Calculated properties

| formula | space group | case | functional | remark | result |
|---|---|---|---|---|---|
| rhombohedral LiHP₂O₆ | R32 | - | PBE+D3(BJ) | doubtful: it includes the strain energy of another functional's geometry | E_form -1.48 eV/atom |
| monoclinic MgSnO₂ | Pm | - | HSE06@PBE | - | calculated direct band gap 2.902 eV |
| trigonal LaY₂LuO₆ | P3m1 | - | GGA-PBEsol | - | calculated direct band gap 4.157 eV |
| orthorhombic MgZnSSe | Pmm2 | under uniaxial strain of +2% in the [001] direction, other dimensions fixed | GGA-PBE | - | avg. NN distance rNN 2.452 angstrom; minimum first-shell distance around Mg 2.484 angstrom; longest Mg–neighbour distance in the first coordination sphere 2.583 angstrom |